First-principles data

DFT (LDA) run on CsCl, (110) thin film, about 8 Å thick, with Ag for the outermost Cs finished: VBM depth below vacuum = 7.18 eV
r2SCAN+rVV10 run on TiHfS2Se2 (space group Pm), free-standing 2D crystal, 1 layer finished: VBM depth below vacuum = 5.70 eV